Calculated properties

barium copper gallium germanide BaCuGaGe₂ in I4̄m2, no. 119 by PET-MAD-S 1.6 (machine-learned potential) → volume 21.0 Å³ per atom
Ta-Mn compound Ta₂Mn in I4/mmm, no. 139 by AM05 → volume 15.1 Å³ per atom